| Crystal | Symmetry | Theory | Shear modulus [GPa] | Young's modulus [GPa] |
|---|---|---|---|---|
| thallium(I) oxide | R-3m, No. 166 | r2SCAN+rVV10 | 14 | 37 |
| KTa$_{2}$NbO$_{8}$ | Cmcm, No. 63 | r2SCAN+rVV10 | 27.2 | 72.6 |
| Pt$_{5}$InAs | P4/mmm, No. 123 | DFT (r2SCAN) | 66 | 179 |
| EuGaSi | P-6m2, No. 187 | DFT (r2SCAN) | 52.7 | 124 |